A pair made of a substitutional B impurity at the Mg site and a substitutional Sc impurity at the Mg site in periclase (MgO) (charge +2, atom: B with 3 O at 1.40 to 1.41 Å and 3 Mg at 2.43 to 2.44 Å, part of the defect) was studied in r2SCAN meta-GGA, where its net Bader charge on B in the ground state equals 2.33 e.

A B atom (in BCl2; bonded to 2 Cl, and to Ge of the surface) of reacted BCl3 (split into BCl2 (on Ge) and Cl (on Si)) on adsorbate-free (100) surface of Si₀.₅Ge₀.₅ with p(2×2)-ordered tilted dimers (coverage 0.82 per nm²) was studied in r2SCAN on r2SCAN+rVV10 geometries (remark: one random arrangement of the alloy; other products may be lower), where its B Bader charge (ground state) equals 1.29 e.

B_Ti in a-Ti₃₈B₂₅N₃₇ (mean over sites) was studied in r2SCAN meta-GGA (remark: a learned potential made the glass), where its Bader charge of B equals 1.58 e, its volume enclosed by the zero-flux surfaces around B equals 4.5 Å3, its B magmom equals 0 Bohr magnetons and its distance between B and the closest atom equals 1.47 Å.

A pair made of a substitutional C impurity at the B site and N on the B site in h-BN in P6₃/mmc (at the measured lattice, charge -1) was studied in r2SCAN meta-GGA, where its Bader effective charge of an individual B atom at a distance of 3.9 Å from the defect center equals 2.21 e and its Bader effective charge of an individual N atom at a distance of 4.0 Å from the defect center equals -2.22 e.

Within r2SCAN meta-GGA, B_Ru in a-Ru₄₆W₂₈N₂₆ (mean over sites) (remark: a learned potential made the glass) is found to have a Bader charge of B of 0.71 e, a volume enclosed by the zero-flux surfaces around B of 6.3 Å3, a B magmom of 0 Bohr magnetons and a distance between B and the closest atom of 1.45 Å.

one boron atom introduced into the amorphous Ti₆₀Ni₄₀ structure (in one cell, at the most stable site, with nearby atoms Ni 2.12, Ni 2.17, Ti 2.32, Ti 2.39, Ti 2.44, Ti 2.45, Ti 2.53, Ti 2.56, Ti 2.59 Å away) was studied in r2SCAN meta-GGA (remark: a most stable site has a host atom moved to another place, and a lower one may have been missed; a learned potential made the glass), where its Bader charge on B equals -1.43 e, its partial atomic volume Ω_B (rough estimate) equals -0.7 Å3, its ΔM on B incorporation equals -0.87 Bohr magnetons and its greatest distance moved by a host atom (one of the nickel atoms) equals 3.68 Å.